Simulation summary

A sheet of TaSe2 (P63/mmc) (1 layer) was studied in optB88-vdW, where its cleavage energy equals 0.41 J/m².
A sheet of CaCdBr4 (P2/m) (3 layers) was studied in r2SCAN+D3(BJ)-ATM, where its cleavage energy equals 0.16 J/m².
A sheet of BN (P-6m2) (5 layers) was studied in rev-vdW-DF2, where its cleavage energy equals 0.39 J/m².
Within MACE-MPA-0+D3(BJ) (machine-learned potential), a sheet of NaGeI3 (P21/m) (2 layers) is found to have a cleavage energy of 0.37 J/m².